PBEsol+D3(BJ) gives AsOF (Pna21) ([001] axis strained uniaxially by +1%) a theoretical lowest direct bandgap of 4.250 eV.
MACE-MPA-0 (machine-learned potential) gives TaRhAuMn (I-4m2) a formation energy of -0.20 eV per atom.
GGA-PBEsol gives Sr2Si3Ge (Pmm2) a bulk elastic modulus of 49 GPa.
GGA-PBEsol predicts that Ag2Hf2NbPO10 (C2) has a formation energy of -2.37 eV per atom.
rMS-RPBEl predicts that TiNbAl (Imm2) has a N(E) within ~0.2 eV of E_F of 0.971 states/eV per atom and a mean carrier speed at the Fermi energy of 2.999 10⁵ m/s.
GGA-PBEsol predicts that IrAuIn2 (Fm-3m) has a V/N of 17.8 Å³/atom.
r²SCAN predicts that CaCd2Sb2 (P-3m1) (4 GPa) has a minimum optical phonon frequency ω_min at the Γ point (imaginary modes negative) of 53.38 cm⁻¹.
LDA predicts that CaCdAg4S4 (C2/m) has a minimum optical phonon frequency ω_min at the Γ point (imaginary modes negative) of 19.93 cm⁻¹.
r²SCAN gives calcium metagermanate perovskite (Pnma) (-0.75% (100) biaxial strain) an E_strain of 1.479 meV per atom and an average of the two in-plane principal stresses (tension taken as positive) of -3.093 GPa.
HSE predicts that Sc2HfInC (P4/mmm) (remark: without LO-TO splitting) has a highest optical phonon frequency at Γ of 554 cm⁻¹.
SevenNet-0 (machine-learned potential) gives SrCuGe3 (I4mm) a formation energy of -0.35 eV per atom.
HISS+SOC predicts that bcc tantalum ([001] axis strained uniaxially by +1%) has a N(E) within ~0.2 eV of E_F of 1.019 states/eV per atom and a mean carrier speed at the Fermi energy of 6.948 10⁵ m/s.
r²SCAN gives Sn7Se2Te5 (C2/m) ([100]–[010] shear strain: +1.5%) (remark: doubtful: differences from other cells or methods may come from unequal k-meshes, smearings or other settings; without LO-TO splitting) a highest optical phonon frequency at Γ of 129 cm⁻¹.
r²SCAN predicts that BaSr2ZrAl2O9 (P-3m1) (-1% (0001) biaxial strain) (remark: without LO-TO splitting) has a highest optical phonon frequency at Γ of 789 cm⁻¹.
rVV10 predicts that Zr2PtS6 (P-3m1) ([1-100] axis strained uniaxially by +2%) has a V/N of 22.0 Å³/atom.
GGA-PBEsol gives GaScAl3N5 (P1) an ε_∞ (isotropic average) of 5.498 and a directionally averaged long-wavelength refractive index of 2.345.